PBE+D3(BJ) predicts that a 2D sheet of platinum disulphide (PtS₂) (parallel bilayer, S-on-S stacking) has a bilayer E_bind per unit area of 0.268 J/m². PBE+D3(BJ) predicts that a 2D sheet of bismuth sulphide (Bi₂S₃) (bilayer, parallel stacking, S over Bi) has a bilayer E_bind per unit area of 0.312 J/m². PBE+D3(BJ) gives a sheet of CdBr2 (two layers, turned 180°, Br over Br) a bilayer E_bind per unit area of 0.130 J/m². LDA predicts that a sheet of InSe (two layers, parallel, Se over Se) has a bilayer E_bind per unit area of 0.075 J/m². PBE+D3(BJ) predicts that a 2D sheet of tin(IV) oxide (SnO₂) (parallel bilayer, O-on-O stacking) has a bilayer E_bind per unit area of 0.193 J/m². PBE+D3(BJ) predicts that a 2D sheet of BiSbTe₃ (bilayer, parallel stacking, Te over Sb) has a bilayer E_bind per unit area of 0.385 J/m². LDA gives a 2D sheet of cadmium dichloride (CdCl₂) (parallel bilayer, Cl-on-Cl stacking) a bilayer E_bind per unit area of 0.052 J/m². LDA gives a sheet of VS2 (two layers, turned 180°, S over V) (remark: doubtful) a bilayer E_bind per unit area of 0.398 J/m². PBE+D3(BJ) predicts that a sheet of Hf2N2IBr (two layers, turned 180°, I over Hf) has a bilayer E_bind per unit area of 0.328 J/m². PBE+D3(BJ) predicts that a 2D sheet of GeScSbSe₄ (2L, θ = 180°, Se atop Se) has a bilayer E_bind per unit area of 0.265 J/m². PBEsol+D3 predicts that a sheet of BiSbSe2Te (two layers, parallel, Se over Sb) (remark: doubtful: it includes the strain energy of another functional's geometry) has a bilayer E_bind per unit area of 0.368 J/m². PET-OMat-S+D3(BJ) (machine-learned potential) gives a 2D sheet of Ga₂SeS (bilayer, parallel stacking, S over Se) a bilayer E_bind per unit area of 0.192 J/m². r2SCAN+rVV10 gives a sheet of Si (two layers, parallel, Si over a hollow) a bilayer E_bind per unit area of 0.908 J/m². PBE+D3(BJ) predicts that a sheet of InGaSSe (two layers, parallel, S over a hollow) has a bilayer E_bind per unit area of 0.291 J/m². PET-OMat-S+D3(BJ) (machine-learned potential) gives a 2D sheet of tungsten(IV) sulfide (WS₂) (parallel bilayer, S-on-S stacking) a bilayer E_bind per unit area of 0.380 J/m². PBE+D3(BJ) predicts that a sheet of CdI2 (two layers, turned 180°, I over I) has a bilayer E_bind per unit area of 0.136 J/m². PBE+D3(BJ) predicts that a sheet of Ta2SiS2 (two layers, parallel, S over Ta) has a bilayer E_bind per unit area of 0.522 J/m². r2SCAN+D3(BJ) predicts that a sheet of PbHgTe2 (two layers, parallel, Te over Hg) has a bilayer E_bind per unit area of 0.253 J/m². PBE+D3(BJ) predicts that a sheet of Sb2SeTe2 (two layers, parallel, Se over Te) has a bilayer E_bind per unit area of 0.243 J/m². SevenNet-0+D3(BJ) (machine-learned potential) gives a sheet of InS (two layers, parallel, S over In) a bilayer E_bind per unit area of 0.293 J/m². PBE+D3(BJ) gives a 2D sheet of MoSTe (2L, θ = 180°, S atop Te) a bilayer E_bind per unit area of 0.384 J/m². PET-OMat-S+D3(BJ) (machine-learned potential) gives a 2D sheet of InGaS₂ (parallel bilayer, S-on-S stacking) a bilayer E_bind per unit area of 0.186 J/m². PET-OMat-S+D3(BJ) (machine-learned potential) predicts that a 2D sheet of titanium(IV) selenide (TiSe₂) (2L, θ = 180°, Se atop Se) has a bilayer E_bind per unit area of 0.294 J/m². r2SCAN+D3(BJ) predicts that a 2D sheet of InGaSeTe (2L, θ = 180°, Te atop In) has a bilayer E_bind per unit area of 0.243 J/m².